| formula | theory | remark | result |
|---|---|---|---|
| hexagonal Hf (0001)/cubic Cs2GeF6 (111) | r²SCAN+rVV10 | this method failed a lab check: work of separation | work per unit area to separate the interface into two free surfaces 1.64 J/m^2 |
| CdBr2/BiTeI van der Waals heterostructure | r²SCAN+rVV10 | - | interlayer adhesion energy 9.40 meV Å⁻²; vertical distance between the layers 3.62 Å; interface dipole potential step -0.0231 eV |